At the r2SCAN+rVV10 level, (cyclopentadienyl)trimethoxohafnium adsorbed on a full inhibitor layer of bis(dimethylamino)dimethylsilane (bound by SiMe2(NMe2)2 → SiC6H17N2* + ½ H2; 1.9 per nm²) on clean Ru(0001) surface (cell footprint 1.57 nm²) shows a shortest O–H distance between the molecule and an inhibitor (O in the molecule, H in the inhibitor) of 2.47 Å, a Δz of the precursor's Hf from the undisturbed layer's top heavy atom, positive above it of 1.2 Å and a net Bader charge of the adsorbed molecule of -0.02 e.
According to r2SCAN+rVV10, tricarbonyl(trimethylenemethane)ruthenium adsorbed on a full inhibitor layer of 1-hexyne (bound by BuCCH → C6H9* + ½ H2; 5.6 per nm²) on bare TiN(100) slab (cell footprint 1.78 nm²) (remark: its electronic state is in doubt) has a shortest O–H distance between the molecule and an inhibitor (O in the molecule, H in the inhibitor) of 2.57 Å, a Δz of the precursor's Ru from the undisturbed layer's top heavy atom, positive above it of 3.3 Å and a net Bader charge of the adsorbed molecule of -0.01 e.
At the r2SCAN+rVV10 level, tricarbonyl(cycloheptatriene)molybdenum adsorbed on a full inhibitor layer of acetic acid (bound by AcOH → C2H3O2* + ½ H2; 7.4 per nm²), less one molecule per cell, on bare W(110) (1.48 nm² cell) shows a shortest O–H distance between the molecule and an inhibitor (O in the molecule, H in the inhibitor) of 2.54 Å, a Δz of the precursor's Mo from the undisturbed layer's top heavy atom, positive above it of 4.1 Å and a net Bader charge of the adsorbed molecule of -0.19 e.
According to r2SCAN+rVV10, RuO4 adsorbed on a full inhibitor layer of methanethiol (bound by MeSH → CH3S* + ½ H2; 6.1 per nm²) on clean Cu(111) surface (cell footprint 1.48 nm²) (remark: the adsorbed precursor is ionized, so this holds only at about one per cell) has a shortest O–H distance between the molecule and an inhibitor (O in the molecule, H in the inhibitor) of 2.40 Å, a Δz of the precursor's Ru from the undisturbed layer's top heavy atom, positive above it of 2.3 Å and a net Bader charge of the adsorbed molecule of -0.58 e.